| crystal | symmetry | system | functional | remark | result |
|---|---|---|---|---|---|
| C2H6 on the clean rutile SnO2(110) surface | - | coverage 0.78 per nm², intact | rev-vdW-DF2//r2SCAN+rVV10 | depends on the slab's thickness | E_ads (negative for stable adsorption) -0.42 eV |
| rearranged form of bare β-Si3N4(0001) | - | one impact of a neutral 35 eV Ar atom, incident along the normal, aimed at a point 0.1 Å from the highest Si atom, on a line that passes 0.10 Å from Si 0.6 Å below the top and 1.66 Å from N at the top, slab at 0 K, depths below the host's highest atom, negative above it | r2SCAN molecular dynamics | one trajectory, not a mean | E_kin,slab(t = 1 fs) 0.00 eV; E_kin,slab(t = 6 fs) 0.00 eV; E_kin,slab(t = 11 fs) 0.01 eV; E_kin,slab(t = 16.2 fs) 0.18 eV; E_kin,slab(t = 22.2 fs) 7.46 eV; E_kin,slab(t = 23.5 fs) 12.25 eV |
| wurtzite AlN | No. 186 | complex formed by a nitrogen vacancy defect and a scandium substitutional on aluminum, charge -1, spin 1, about Cs symmetry, nucleus: Al with 4 N at 1.86 to 1.93 Å, 3.05 Å from the atom with the most spin | HSE06 | the isotropic part lacks core polarization | ²⁷Al principal hyperfine constant Aii (smallest in magnitude) -2.54 MHz; principal ²⁷Al hyperfine coupling of second-largest magnitude -6.39 MHz; largest-magnitude principal value of the ²⁷Al hyperfine tensor -6.43 MHz |
| the reaction SiH4* → SiH3* + H* on Si-terminated tetragonal WSi2(112) precovered with 18.5 W per nm² | - | 1.24 nm² cell | harmonic transition-state theory on rev-vdW-DF2 | this method missed its lab check on clean surfaces' barriers; an adsorbed state may be short-lived; it may split as it lands; the surface itself rearranges; the layer rearranges into a higher form than its reference, and a lower one may exist; the layer is metastable; only an estimate, as no saddle converged | 200 °C forward rate constant, log10(k/s⁻¹) 9.1; 300 °C forward rate constant, log10(k/s⁻¹) 9.7; 400 °C forward rate constant, log10(k/s⁻¹) 10.2 |
| clean h-La2O3(0001) surface | - | O atom (bonded to C, and to 2 La of the surface) of intact adsorbed acetic acid, coverage 0.83 per nm² | r2SCAN on r2SCAN+rVV10 geometries | at best metastable, as a reacted form is lower | Bader effective charge of oxygen in the ground state -1.30 e |
| p(2×2) asymmetric-dimer reconstruction of clean Ge(100) | - | O atom (bonded to C and Si, and to Ge of the surface) of intact adsorbed SiMe3(OMe), coverage 0.78 per nm² | PBEsol ΔSCF on r2SCAN+rVV10 geometries | not checked against measurements | core-level O 1s binding-energy shift (relative to O bonded to C and Si in gaseous SiMe3(OMe)) 0.22 eV |
| a free-standing (010) film of 4 cation layers cut from polar orthorhombic (Pca21) Hf0.5Zr0.5O2 | - | polar axis c, Hf and Zr in alternate planes, with 2 × (O replaced by 2 F) on each face per 27 Å² cell | r2SCAN+rVV10 | not checked against measurements; it may have no barrier to the lower form; only metastable | out-of-plane polar displacement of cations relative to anions at the film centre (magnitude) 0.024 Å |
| orthorhombic (Pca2_1) Hf0.5Zr0.5O2(001) ferroelectric capacitor with Ti-terminated TiN(111) electrodes at zero bias | - | 8 cation planes thick, ordered alloy, rock-salt TiN strained to fit the film, abrupt single-domain model, polarization counted from cubic fluorite, with 1/2 O added and 1/2 H added for each outermost cation at its top interface | PBEsol on r2SCAN+rVV10 geometries | not checked against measurements; such voltages were far off in lab checks, mostly with the wrong sign | internal bias voltage at zero displacement field (top minus bottom electron barrier height) 0.25 V |
| clean AlAs(001)-c(4×4)β | - | reaction PH2C(CH3)3(g) → PHC(CH3)3* + H* (dissociative adsorption) at the two atoms of one dimer (bare As and bare As), the dimer is the middle one of its block, 1.28 nm² cell | rev-vdW-DF2//r2SCAN+rVV10 | not checked against measurements | binding energy of the reactant to the surface (negative if bound) -0.41 eV; reaction energy from the separated reactants to the product, at the best site found -0.43 eV |
| Si(111) slab with Cl surface coverage of 3.9 atoms per square nanometre, built from the bare (2×2) surface with adatoms and rest atoms | - | reaction 1/2 Cl2(g) → Cl(surface), 1.53 nm² cell | r2SCAN+rVV10 | this method missed its lab check on metals | mean reaction energy between zero coverage and this coverage -2.79 eV; mean differential reaction energy over the coverage step from 2.6 per nm² to this coverage -2.58 eV |
| the gas-phase dissociation Ge(OH)(Me-amd) → Ge(OH) + Me-amd | - | Me-amd: N,N'-dimethylacetamidinato | CCSD(T)//ωB97X-D3(BJ) | not checked against measurements | bond dissociation energy at 0 K 3.72 eV |
| TS1 (aqueous In–N cleavage by HF2⁻, InCl2(H2O)-NHIn(OH)2(H2O) cluster model of InN) | - | 3 further explicit waters, etchant at 1 mol/L, a path on which the metal first binds the new group; at this point: In-F forms | B3LYP-D4/C-PCM | - | internuclear distance of the scissile In–N bond to the leaving group 2.148 Å; magnitude of the imaginary vibrational frequency 58 1/cm; In···F distance for the bond being formed 3.083 Å; ∠(incoming group···central atom–leaving group) 77 ° |
| In-Ga-Zn oxide (amorphous, 2:3:1 metal atomic ratio) | - | O atom (bonded to 2 In and 1 Ga; 3.47 Å from the defect) at interstitial H (charge +1; as a hydroxyl; nearest metals Ga at 2.4 Å, In at 2.5 Å, Ga at 2.5 Å, Ga at 2.8 Å and Ga at 3.0 Å) | LAK on r2SCAN geometries | such values missed their lab check; a learned potential made the glass; includes a lasting rearrangement of the glass | nuclear quadrupole coupling constant C_Q of ¹⁷O 2.17 MHz |
| HfHNF adsorbed on the Hf/N termination of HfN(100) | - | - | rev-vdW-DF2 | - | shortest interfacial Hf–N bond, adsorbate Hf to surface N 2.09 Å; shortest Hf(adsorbate)–Hf(surface) bond length 2.99 Å; shortest interfacial F–Hf bond, adsorbate F to surface Hf 2.21 Å; shortest interfacial H–Hf bond, adsorbate H to surface Hf 2.07 Å; shortest interfacial N–Hf bond, adsorbate N to surface Hf 2.02 Å; d(Hf–F) in the adsorbate 2.11 Å |
| amorphous Ga-Zn-O with Ga:Zn = 1:1 | - | O atom (bonded to 2 Ga and 2 Zn; to 1 Ga and 2 Zn without the defect; 2.82 Å from the defect) at interstitial H (charge -1; as H on metal; nearest metals Ga at 1.6 Å, Ga at 2.5 Å, Zn at 2.7 Å, Ga at 2.8 Å and Zn at 3.0 Å) | r²SCAN | such values missed their lab check; a learned potential made the glass; usually not the lowest form at this charge; includes a lasting rearrangement of the glass | nuclear quadrupole coupling constant C_Q of ¹⁷O 3.93 MHz; asymmetry ηQ of the quadrupole coupling tensor 0.55 |
| amorphous HfO2 on an amorphous SiO2 substrate | - | O atom (bonded to 3 Hf at 1.92 to 2.13 Å; 3.9 Å from the defect's centre; 3.2 Å into the amorphous HfO2 from the other interface) at an O vacancy (charge +2; 5.5 Å into the amorphous HfO2 from the interface) in a stack | HSE06 ΔSCF | atoms' shifts narrowly missed their lab check; one small model of the interface | O 1s core-level shift (CLS) referenced to the same atom in the defect-free cell 0.69 eV |
| amorphous indium zinc oxide (In:Zn = 1:1 in atomic ratio) with interstitial hydrogen | - | 162-atom sample no. 3 | HSE06 + transition-state theory with r2SCAN prefactors | a learned potential made the glass; the activation energy is too high, to judge by measurements | lg(D / cm² s⁻¹) at 100 °C for q = +1 -15.7 |
| gaseous MgCl(OMe) | - | name: chloro(methoxo)magnesium | binary-encounter-Bethe (BEB) theory on Hartree-Fock orbitals with an ωB97M-V threshold | this method missed its lab check | peak total electron-impact ionisation cross-section 10.5 Å² |
| HCOOH* → HCO* + OH* on the Ir(111) surface with 1.9 (Cp) nm⁻² preadsorbed | - | 1.61 nm² cell | RPBE//rev-vdW-DF2 | the layer has a lower arrangement that the search missed; the reactant is unbound in this method, so this means little | ETS − EIS, with the adsorbed reactant as initial state 0.45 eV |
| intermediate of the HfF3-OHf(OH)3 + F⁻ reaction (Hf–O cleavage, aqueous, HfO2 cluster model) | - | 3 further explicit waters, etchant at 1 mol/L, a path on which the metal first binds the new group; at this point: with the bond whole and a new group other than water on the metal | B3LYP-D4/C-PCM | - | internuclear distance of the scissile Hf–O bond to the leaving group 2.190 Å |
| thermal ALD of Ru on Ru(10-11) from Ru(Me-amd)2(CO)2, then HCOOH | - | doses: 10 Pa for 2 s then 100 Pa for 10 s, with 5 s purges, Me-amd: N,N'-dimethylacetamidinate | a mean-field microkinetic model on RPBE//rev-vdW-DF2 (worse than guessing on published processes) | this model missed its lab check; the precursor already loosens a ligand as it lands; the model has no sink for the precursor's carbon, so any that stays limits growth; no growth of Ru, with solid C favoured; that may be false, as this functional puts deposition too far uphill | net growth per cycle (GPC) of Ru at 100 °C 0.00 atoms/nm² |
| CuAu-I ordered InGaAs2 | P-4m2 | vacancy of Ga next to interstitial H, In and Ga in alternate (001) planes (the real alloy is mostly random), charge -2, Cs symmetry, local vibrational mode: the 2nd highest of 3, a bend or wag of H across its bond to As | r²SCAN | - | mode frequency (harmonic) 568 1/cm; harmonic vibrational frequency (64-site supercell, single k-point) 567 1/cm; harmonic LVM frequency ω after D-for-H substitution at the defect 408 1/cm |
| hydroxylated anatase TiO2(001) at a terminal OH coverage of 4.7 nm⁻² | - | I atom (in I3Ti; bonded to Ti; accepting an H bond from O; one of 3 alike) of the adsorbed product of the step O-H* + TiI4 → O-TiI3* + HI, coverage 0.78 per nm² | r2SCAN ΔSCF on r2SCAN+rVV10 geometries | not checked against measurements; the real surface's full reconstruction is left out; the product may have lower forms | core-level I 3d5/2 binding-energy shift (relative to I bonded to Ti in gaseous titanium tetraiodide) -1.78 eV; initial-state part of the I 3d5/2 shift (relative to I bonded to Ti in gaseous titanium tetraiodide) -0.85 eV; final-state (screening) part of the I 3d5/2 shift (relative to I bonded to Ti in gaseous titanium tetraiodide) -0.93 eV |
| gaseous Sc(NEtMe)2(OH) | - | name: bis(ethylmethylamido)(hydroxo)scandium | binary-encounter-Bethe (BEB) theory on Hartree-Fock orbitals with an ωB97M-V threshold | not checked against measurements | electron-impact ionization rate constant (Maxwellian EEDF, Te = 2 eV) 9.1e-16 m³/s; electron-impact ionization rate constant (Maxwellian EEDF, Te = 3 eV) 5.9e-15 m³/s; electron-impact ionization rate constant (Maxwellian EEDF, Te = 5 eV) 3.5e-14 m³/s; electron-impact ionization rate constant (Maxwellian EEDF, Te = 10 eV) 1.8e-13 m³/s |
| loss of tert-butyl from gas-phase Nb(tBu)F4 to give NbF4 | - | - | B2GP-PLYP-D3(BJ)//ωB97X-D3(BJ) | not checked against measurements | bond dissociation energy at 0 K 2.11 eV |
| Mo(acac)3 adsorbed on Mo(110) precovered with 9.1 H per nm² | - | 1.75 nm² cell, acac: acetylacetonate | rev-vdW-DF2 | - | shortest Mo(adsorbate)–Mo(surface) bond length 2.63 Å; shortest interfacial C–Mo bond, adsorbate C to surface Mo 2.31 Å; shortest interfacial O–Mo bond, adsorbate O to surface Mo 2.08 Å; r_max(C–C), adsorbate-internal bonds 1.53 Å; longest C-O bond length in the adsorbate 1.40 Å; longest Mo-O bond length in the adsorbate 2.16 Å |
| polar orthorhombic Hf0.5Zr0.5O2 (space group 29) with a cation-site Sn fraction of 6.25% | - | (111) film at -2% biaxial strain, one quasi-random Hf15Zr15Sn2O64 cell | LDA | not checked against measurements | theoretical Eg (counting any defect levels) 3.81 eV |
| ligand exchange Ti(N(CH3)2)4(g) + SiH2I2(g) → Ti(N(CH3)2)3I(g) + SiH2IN(CH3)2(g) | - | - | PBE0-D3(BJ)//ωB97X-D3(BJ) | not checked against measurements | reaction enthalpy ΔHr (298 K) -96.7 kJ mol⁻¹ |
| gaseous IrMeCl2 | - | name: dichloro(methyl)iridium | G0W0@ωB97X-D3(BJ)//ωB97X-D3(BJ) | not checked against measurements | binding energy of occupied level 13, counted from the highest, with levels of like energy grouped 13.7 eV; binding energy of occupied level 14, counted from the highest, with levels of like energy grouped 15.0 eV; binding energy of occupied level 15, counted from the highest, with levels of like energy grouped 15.2 eV; binding energy of occupied level 16, counted from the highest, with levels of like energy grouped 15.3 eV; binding energy of occupied level 17, counted from the highest, with levels of like energy grouped 15.6 eV; binding energy of occupied level 18, counted from the highest, with levels of like energy grouped 23.0 eV |
| InP(110) surface carrying 8.2 adsorbed oxygen atoms per nm², with no adsorbates beforehand | - | 1.47 nm² cell | r2SCAN+rVV10 | a rebuilt layer, which a real surface needn't reach | avg. Bader partial charge prior to modification, surface P binding 3 added O -0.82 e; q_P from Bader analysis, averaged over surface P with 3 bonded added O, after modification 3.09 e |
| Si vacancy near the pseudomorphic Si0.75Ge0.25/Si(001) interface | - | 3.4 Å into the Si from interface 1 | HSE06 | one site in one model; shallow levels aren't counted; a nearby site is lower; a lower state of another sort isn't counted | stable charge state at the VBM of Si0.75Ge0.25 0.00 e; stable charge state at the CBM of Si0.75Ge0.25 -2 e |
| m-HfO2 | - | silver interstitial defect, charge 0, spin 1/2, about C1 symmetry, nucleus: O with 3 Hf at 2.15 to 2.16 Å and 1 Ag at 2.18 Å, 2.18 Å from the atom with the most spin | HSE06 | this charge is never the stable one | principal component of A(¹⁷O) with the smallest absolute value -15.3 MHz; intermediate-magnitude principal value of the ¹⁷O hyperfine tensor -15.5 MHz; ¹⁷O principal hyperfine coupling constant (largest in magnitude) -55.0 MHz; A_iso^core(¹⁷O) 10.9 MHz |